DFT results

K₅LiS₃ (space group P6̄2m) by PET-MAD-S 1.6+D3(BJ) (machine-learned potential) => mean atomic volume 30.3 Å3/atom
Li₂TaNbO₆ (space group C2/m) by HSE (remark: doubtful: it includes the strain energy of another functional's geometry) => relative energy vs. C2 ordering -0.491 meV atom⁻¹
Ba₃SrTa₂O₉ (space group P3̄m1), -2% isotropic strain within the (112̄0) plane by AM05 => calculated Eg 3.30 eV
InScNP (space group P3m1) by GW (G0W0 from PBE) => calculated lowest direct bandgap 1.693 eV
NbSe2, sheet, +0.75% biaxial strain in its plane by r²SCAN (remark: without LO-TO splitting) => top zone-centre optical mode 290 1/cm
L10 AuAg (space group P4/mmm) by LDA (VWN) => mean density of states in a window of roughly ±0.2 eV centred on EF 0.247 states/eV per atom, average Fermi velocity 11.41 10⁵ m/s
ScYN₂ (space group C2/m) by GGA-PBE (remark: doubtful: it includes the strain energy of another functional's geometry) => formation energy per atom -1.75 eV atom⁻¹
ordered Cd₀.₈Hg₀.₂Se (space group I4̄m2) by r²SCAN => hole conductivity effective mass (directional harmonic mean) 0.172 mₑ
Mg₂HfGeO₆ (space group R3) by SevenNet-l3i5 (machine-learned potential) (remark: without LO-TO splitting) => top zone-centre optical mode 661 1/cm
Cd₃Zn₃Se₂Te₄ (space group P3m1), +2% strain applied along the [11̄00] axis by SevenNet-0 (machine-learned potential) => mean atomic volume 30.9 Å3/atom
ordered AgCl₀.₅Br₀.₅ (space group R3̄m), -3% isotropic strain within the (0001) plane by GGA-PBE => mean atomic volume 23.0 Å3/atom
PbZnSSe (space group P3m1), +0.75% uniaxial strain along [1-100] by PBE+D3(BJ) => cell parameter a 3.937 angstrom, lattice parameter c 15.16 angstrom, ρ 6.290 g/cc, average nearest-neighbour interatomic distance 2.555 angstrom, shortest Se–neighbor distance in the first coordination shell 2.763 angstrom, longest Se–X distance (X = first-shell neighbor) 2.810 angstrom